Calculated properties

Within r2SCAN+rVV10, Bi12 Mo1 Sb11 Te36 [P1] (remark: the magnetic order is undecided) is found to have a net moment of 0.05 μB/atom.
Within DFT (r2SCAN), Ge7 Ti10 [P$\bar{3}$1m] is found to have a net moment of 0.00 μB/atom.